1. orthorhombic MoWNbSi6 (Fmm2): PET-MAD-S 1.6 (machine-learned potential) bulk modulus 180 GPa
2. monoclinic CuRhTe4 (P2/m): PBEsol bulk modulus 48 GPa
3. triclinic RuTiW4Ta4 (P-1): r2SCAN bulk modulus 246 GPa
4. tetragonal RuCuAg2 (P4mm): PBEsol bulk modulus 168 GPa
5. hexagonal ZnCuHf4N2 (P-6m2): PET-MAD-S 1.6 (machine-learned potential) bulk modulus 141 GPa
6. monoclinic PdPtEu4 (C2/m): PBEsol bulk modulus 22 GPa
7. Cr3Si-type PtTa3: HSE06 bulk modulus 245 GPa
8. triclinic In3AlSc4O12 (P-1): PBEsol bulk modulus 170 GPa
9. tetragonal MgLiRbSe2 (I-4m2): PET-OMAD-S (machine-learned potential) bulk modulus 24 GPa
10. orthorhombic Pt2MoW (Pmmm): HSE06 bulk modulus 319 GPa
11. AgAlGeSe3S (P1): PBEsol bulk modulus 37 GPa
12. BiSb3Se2Te4 (Pm): PET-OMAD-S+D3(BJ) (machine-learned potential) bulk modulus 47 GPa
13. tetragonal WIrO4 (I4_1md): MACE-MPA-0 (machine-learned potential) bulk modulus 233 GPa
14. tetragonal Al5IrLa (P4/mmm): PBEsol bulk modulus 98 GPa
15. rhombohedral HfTeHBr (R3m): MACE-MPA-0+D3(BJ) (machine-learned potential) bulk modulus 51 GPa
16. monoclinic ZnC2N2S2 (C2/m): LDA bulk modulus 28 GPa
17. ScPd2Zn3 (P4mm): MACE-MPA-0 (machine-learned potential) bulk modulus 85 GPa
18. Ba2HfPdO6 (Fm-3m): PET-OMat-S+D3(BJ) (machine-learned potential) bulk modulus 156 GPa
19. RhCu2Zn3 (P4/mmm): PBEsol bulk modulus 152 GPa
20. trigonal Li2TeF6 (P-31m): PBEsol bulk modulus 55 GPa
21. trigonal AlGa2NP2 (P3m1): PBEsol bulk modulus 98 GPa
22. CaAgIn2 (R3m): PET-OMAD-S (machine-learned potential) bulk modulus 41 GPa
23. rhombohedral YRb3I6 (R-3): LDA bulk modulus 14 GPa
24. cubic Tl12Mn (Im-3): r2SCAN bulk modulus 32 GPa
25. tetragonal Sn2MgBeAs4 (I-42m): rVV10 bulk modulus 53 GPa
26. tetragonal Pd5PtAs (P4/mmm): SevenNet-0 (machine-learned potential) bulk modulus 160 GPa
27. Mo7Rh (P4/mmm): MACE-MPA-0 (machine-learned potential) bulk modulus 267 GPa
28. MgSnP2 (I-42d): r2SCAN bulk modulus 63 GPa
29. trigonal Al9Sc2Zr (P-3m1): PBEsol bulk modulus 98 GPa
30. monoclinic GaInCdSe2Te2 (C2): PBEsol bulk modulus 30 GPa
31. tetragonal Mg4CsPAs2 (P4/mmm): MACE-MPA-0 (machine-learned potential) bulk modulus 21 GPa
32. trigonal Zn3Hg2CdS6 (P3m1): PBEsol bulk modulus 67 GPa